W(CH3O)Br4 + CH3OH → W(CH3O)2Br3 + HBr (gas-phase protonolysis) was studied in ωB97X-D3(BJ), where its reacting W-Br bond length in reactant 1 equals 2.40 Å, its Mayer bond order (MBO) of the reactive W–Br bond in the first reactant equals 1.16, its Hirshfeld charge of W in the first reactant equals 0.49 e, its internuclear distance of the reacting H–O bond in the second reactant equals 0.96 Å and its second-reactant Mayer bond order for the H–O bond that undergoes reaction equals 0.98.